Task: estimate the r2SCAN+D4 result for Ag2Al (space group Cm).
Answer: atomic volume 16.4 Å³ per atom